{"formula": "Si₀.₅Ge₀.₅(100) (2×1) reconstruction with one F on each atom of the dimers", "case": "etch step (*GeF)(*Si)2SiF + F(g) → (*GeF)(*Si)SiF2 + *Si• (F• breaking the Si-Si back bond), before the step the site Si has bonds of 1.59 (to F), 2.35 and 2.36 (to Si) and 2.47 Å (to Ge), 1.22 nm² slab cell", "xc": "rev-vdW-DF2//r²SCAN+rVV10", "remark": "not checked against measurements; its electronic state is in doubt; one random arrangement of the alloy", "reaction energy (from the separated reactants to the product) [eV]": -3.79, "reaction energy (from the separated reactants to the product, at the best site found) [eV]": -3.90}
{"formula": "the reaction Hf(CH3)2Cp2* → Hf(CH3)Cp2* + CH3* on Si-terminated HfSi(210) (axes b < c < a)", "xc": "r²SCAN+rVV10//rev-vdW-DF2", "remark": "this method puts whole depositions too far uphill", "reaction energy (each species adsorbed separately) [eV]": -0.27}
{"formula": "surface reaction Ir(acac)2(ads) + H(ads) → Ir(acac)(ads) + Hacac(ads) on Ir(100)", "case": "Hacac: acetylacetone (enol), acac: acetylacetonate", "xc": "rev-vdW-DF2", "remark": "this method puts whole depositions too far uphill", "reaction energy (each species adsorbed separately) [eV]": -0.25}
{"formula": "Si(100)-(2×1) surface with every surface dimer terminated by one F per atom", "case": "etch step (*Si)GeF3 → *SiF + GeF2(g) (GeF2 leaving; once the site has reacted with 2 F2; Ge in place of the reacting Si atom), surface area of 1.18 nm² per cell", "xc": "r²SCAN+rVV10", "remark": "this method missed its lab check on desorption", "reaction energy (to the separated products) [eV]": 0.63}
{"formula": "reaction Co(CH3C(O)CC(CH3)O)(acac)2* → Co(acac)2* + CH3C(O)CC(CH3)O* on Co/Si-terminated CoSi2(110)", "case": "acac: acetylacetonate", "xc": "rev-vdW-DF2", "remark": "this method puts whole depositions too far uphill; the surface itself rearranges", "reaction energy (each species adsorbed separately) [eV]": -0.90}
{"formula": "clean wurtzite ZnO(101̄0) surface", "case": "reaction TiCl3* → TiCl2* + Cl* (further dissociation; following TiCl4 → TiCl3* + Cl*; the grafted Ti is bonded to two O of the surface), A = 1.34 nm² per surface cell", "xc": "RPBE//r²SCAN+rVV10", "remark": "not checked against measurements", "reaction energy [eV]": -0.58, "reaction energy (to the product, at the best site found) [eV]": -0.99}
{"formula": "surface step Co(Me-amd)* → Co* + Me-amd* on the Co(0001) surface", "case": "Me-amd: N,N'-dimethylacetamidinate", "xc": "rev-vdW-DF2", "remark": "this method puts whole depositions too far uphill", "reaction energy (each species adsorbed separately) [eV]": 0.01}
{"formula": "reaction ZrCp2Cl2* + Al(C2H5)3* → Al(C2H5)3Cl* + ZrCp2Cl* on Al-terminated D023-ZrAl3(110)", "xc": "rev-vdW-DF2", "remark": "this method puts whole depositions too far uphill", "reaction energy (each species adsorbed separately) [eV]": -0.05}